Simulation summary

1. shcherbinaite (vanadium(V) oxide), substitutional Ga impurity at the vanadium site, 1 in 8: DFT (PBEsol) (remark: doubtful: two programs disagree under PBEsol) substitutional energy 5.93 eV
2. Y2NbIr3 (No. 194), substitutional Hf impurity at the Nb site, 1 in 6: MACE-MPA-0 (machine-learned potential) substitutional energy -0.54 eV
3. CaRhSb2 (No. 160), substitutional Cd impurity at the Sb site (site 2 of 2), 1 in 16: r2SCAN meta-GGA (remark: doubtful: it includes the strain energy of another functional's geometry) substitutional energy 1.02 eV
4. In4P2AsSb (I-42m), S substituting for As, 1 in 4: HSE06 hybrid DFT (remark: doubtful: it includes the strain energy of another functional's geometry) substitutional energy 0.38 eV
5. NbTe5 (No. 63), substitutional Hf impurity at the Nb site, 1 in 6: rVV10 substitutional energy -1.22 eV
6. CdGePAs (C2), Sb substituting for Ge, 1 in 10: PET-OMAD-S (machine-learned potential) substitutional energy 0.82 eV
7. TaRhCo4 (F-43m), Sc substituting for Ta, 1 in 4: r2SCAN meta-GGA substitutional energy -0.39 eV
8. In3GaAl2As6 (No. 8), substitutional Ge impurity at the In site (site 2 of 3), 1 in 9: r²SCAN+SOC (remark: doubtful: it includes the strain energy of another functional's geometry) substitutional energy 1.54 eV